According to LDA, AlAsGaSb in P3m1 (+1.6% [0001] uniaxial strain, lateral dimensions fixed) has a calculated smallest valence-to-conduction band gap at the same k-point of 0.285 eV.
According to r2SCAN, InAl4Sb5 in R3m has a lattice parameter a of 4.426 Å, a c lattice constant of 54.14 Å, a ρ of 4.510 g cm⁻³, a nearest-neighbor distance averaged over all atoms of 2.686 Å, a smallest first-neighbour distance of indium of 2.771 Å and a first-shell In bond distance (max.) of 2.826 Å.
According to HSE06, GeSi₂ in P3m1 ((11-20)-plane biaxial strain: -2.4%, cell clamped out of plane) has a calculated band gap of 0.78 eV.
According to PBEsol, Ba2LaIrO6 in Fm-3m has a DOS near E_F (about ±0.2 eV) of 0.403 states/eV per atom, a spin polarization ratio near the Fermi energy of -69.35 % and a maximum local spin moment of 1.122 Bohr magnetons.
According to HSE06@PBE, BiO₂TeY in I4mm (+0.8% uniaxial strain parallel to [100]) has a calculated band gap of 1.49 eV.
According to SevenNet-0 (machine-learned potential), Ge₃MoSi₃W₂ in Cm has a G_H of 53.78 GPa and a VRH-averaged elastic modulus E of 146.8 GPa.
According to PBE, O₄SiTi in C2 has a calculated band gap of 3.54 eV.
At the PBE+SOC level, C₂SiTi in P6₃mc shows an enthalpy of formation of -0.14 eV atom⁻¹.
At the PBE+U level, CuF₄Na₂ in P2₁/c (remark: doubtful) shows an effective mass of electrons of 4.56 m_e.
At the PBEsol level, Al₂As₃In₂P in R3m shows a lattice parameter a of 4.118 Å, a c lattice constant of 40.51 Å, a ρ of 4.516 g cm⁻³ and a nearest-neighbor distance averaged over all atoms of 2.485 Å.
According to LDA, GeSi in P3m1 has an atomic volume of 20.6 Å^3/atom.
At the PBE level, TiVO4 in Pmc21 (-1% biaxial strain in the (001) plane) shows a DOS near E_F (about ±0.4 eV) of 0.221 states/eV per atom, a spin polarization ratio near the Fermi energy of 78.07 %, a maximum local spin moment of 0.998 Bohr magnetons, an energy relative to the unstrained structure of 1.925 meV/atom and a mean biaxial stress (tension positive) of -1.666 GPa.